First-principles data

A15 Ta3Ge in Pm-3n by r2SCAN -> crystallographic density D_x 14.96 g/cc, mean NN distance 2.651 Å, lattice parameter a 5.151 Å, mean bond length at the Ta site for 14-fold coordination 2.993 Å [measured: Ta3Ge (Fe3P type, I-4): density 14.83 g/cm³ (X-ray density, X-ray powder diffraction)]
hexagonal Cu2InSn in P-6m2, #187, superlattice with 3/3 periodicity by r2SCAN -> crystallographic density D_x 8.080 g/cc, mean NN distance 2.595 Å, lattice parameter a 4.126 Å, lattice parameter c 15.08 Å, mean bond length at the Sn site for 6-fold coordination 2.693 Å, mean bond length at the In site for 6-fold coordination 2.694 Å
Cr4Mn6AlIn in P4/mmm, 1 + 1 superlattice by r2SCAN -> crystallographic density D_x 7.996 g/cc, mean NN distance 2.417 Å, lattice parameter a 2.823 Å, lattice parameter c 17.71 Å, mean bond length at the Al site for 14-fold coordination 2.656 Å, mean bond length at the In site for 14-fold coordination 2.859 Å
orthorhombic F2RbTl in Pmma, #51, superlattice with 4/4 periodicity by r²SCAN+rVV10 -> crystallographic density D_x 6.322 g/cc, mean NN distance 2.574 Å, lattice parameter a 4.020 Å, lattice constant b 3.657 Å, lattice parameter c 23.43 Å, mean bond length at the Tl site for 5-fold coordination 2.703 Å